Computed values

| compound | symmetry | theory | result |
|---|---|---|---|
| Sc4Mg | I4/mmm | DFT-r2SCAN | CIE L* 77; colour parameter a* -1; CIELAB yellow-blue coordinate b* 4; CIELAB chroma C* 4 |
| La2CoRh4P3 | P-4m2 | DFT-r2SCAN | magnitude of e²qQ/h at the Co site 43.2 MHz; highest zero-field quadrupole resonance frequency of the Co nuclei 9.26 MHz |
| Y₃PdIn₃Si₂ | P6̄2m, hexagonal | DFT-r2SCAN | shortest In–Si distance 2.77 angstrom; shortest Pd–In distance 2.80 angstrom; shortest Y–Pd distance 2.98 angstrom |
| Sr2MgZn5 | Cmcm | DFT-r2SCAN | abs. cross section per particle volume (small sphere in water, 400–700 nm) 26 μm²/μm³; abs. cross section per particle volume (small sphere in water, 700–1350 nm) 3.8 μm²/μm³ |